Computed values

1. gallium vacancy near the heterointerface of pseudomorphic Al$_{0.5}$Ga$_{0.5}$N grown on GaN(0001), 6.0 Å into the Al0.5Ga0.5N from interface 2, the N face, (000-1), of GaN against Al0.5Ga0.5N, at a site bonded to 4 N: r2SCAN meta-GGA (remark: one site in one model; a nearby site is lower; a lower state of another sort isn't counted; the same calculation in HSE06 missed its lab check) E(-2/-3) − E$_V$, with E$_V$ of GaN 1.47 eV